Computed values

| Compound | Space group | Theory | Result |
|---|---|---|---|
| Na2FeTcF8 | Cmmm | r2SCAN+U | c-axis hole effective mass 26 mₑ |
| In<sub>4</sub>Ra<sub>3</sub>O<sub>9</sub> | R-3m | r²SCAN | m<sub>h</sub> (∥ ab) 1.9 mₑ; c-axis hole effective mass 13 mₑ |